| Formula | Symmetry | Case | Functional | Remark | Result |
|---|---|---|---|---|---|
| *RhH(PF₃)₂ + *H → *Rh(PF₃)₂ + *H₂ on Rh(111) | - | - | harmonic transition-state theory on r2SCAN+rVV10//rev-vdW-DF2 | the same calculation in rev-vdW-DF2 missed its lab check on barriers; the barrier may be far too high, as the path may not begin at the reactant's lowest pose; no saddle was found on the path; the slab's lower magnetic state isn't used | base-10 logarithm of the per-site reverse rate constant in s⁻¹ at 300 °C and unit coverages 10.6 |
| the aqueous cleavage of the Ge-Si bond of GeH(GeH3)2-SiH3 (a cluster model of SiGe) by HF2⁻ | - | 3 further explicit waters, etchant at 1 mol/L, direct path with no adduct | ωB97M-V/SMD//B3LYP-D4 | this method missed its lab check | electronic complexation energy (reactant complex minus separated reactants) -24.8 kJ mol⁻¹; ΔEel(INT, bond cleaved, new group on the central atom) vs. separated reactants 120.3 kJ mol⁻¹; electronic energy of the second transition state relative to the separated reactants (Ge-O forms and 2 H transfers) 136.1 kJ/mol; electronic energy ΔE of the product complex referenced to the free reactants -26.3 kJ mol⁻¹ |
| the transition state of the gas-phase ligand exchange ZrCl4 + SiH2I2 → ZrCl3I + SiH2ClI | - | singlet path | ωB97X-D3(BJ) | - | imaginary frequency ν‡ (absolute value) 116 cm-1; net charge of the first reactant fragment from Hirshfeld population analysis -0.06 e |
| a-InGaZnO₄ at a low density of 4.75 g/cm³ | - | Ga atom (bonded to 4 O; 3.80 Å from the defect) at an O vacancy (charge +2; the missing O was bonded to 1 In, 1 Ga and 1 Zn; nearest metals Zn at 2.0 Å, In at 2.3 Å, Ga at 2.9 Å, Zn at 3.2 Å and Ga at 3.3 Å) | r²SCAN | such values missed their lab check; a learned potential made the glass | C_Q (e²qQ/h) of ⁷¹Ga -15.3 MHz; quadrupole asymmetry parameter η 0.80 |
| hexagonal ruthenium | P6₃/mmc | Pt_Ru at the prismatic ⟨a⟩ edge dislocation, slip vector 1/3⟨11-20⟩, slip plane (11̄00), dislocation line parallel to [0001], linear defect density 1 per 8.5 Å | RPBE on PBEsol geometries | the same calculation in r2SCAN missed its lab check in other metals | dislocation binding energy Eb (Eb > 0 means attraction) 0.53 eV |
| polar o-HfO₂ with 6.25% of the cations replaced by Ba and 3.12% of the O sites left vacant as compensation | - | zero pressure, one Hf₃₀Ba₂O₆₂ SQS | GGA-PBEsol | not checked against measurements | polycrystalline bulk modulus in the Hill approximation 186 GPa; modulus of rigidity (Hill average) 96 GPa |
| freestanding (001)-oriented HfO₂ thin film 3 cation layers thick, cut from the ferroelectric orthorhombic Pca2_1 phase | - | [001] polar axis, 1×2 in-plane supercell, 1 extra O²⁻ on the positive surface and 1 missing from the negative surface per 52 Å² | HSE06 on r2SCAN+rVV10 geometries | not checked against measurements; it may have no barrier to the lower form; only metastable | surface energy (mean of both faces) 1.94 J/m2; energy measured from that of the bulk P21/c monoclinic structure 1130.4 meV per cation; energy of the modified slab minus that of the bare slab, per pair of charges added to the faces -2.149 eV; vacuum-level shift on going from the negatively to the positively polarised face 0.84 eV; ionisation energy minus that of the adsorbate-free film (taken from the bulk valence band edge, mean of both sides) 0.62 eV |
| gas-phase dissociative electron attachment e⁻ + SiCl4(PMe3) → SiCl4⁻ + PMe3 | - | - | r2SCAN-D4//ωB97X-D3(BJ) | not checked against measurements | thermodynamic energy threshold E_thr at 0 K -0.61 eV |